Simulation summary

With N12, we obtain for tetragonal ordered Pb5MgTe1.5Se3S1.5 (space group I4/mmm, tetragonal) (remark: doubtful: it includes the strain energy of another functional's geometry) a formation energy referenced to the P4/mmm phases of Pb5MgSe3S3 and Pb5MgTe3Se3 of 9.188 meV atom⁻¹.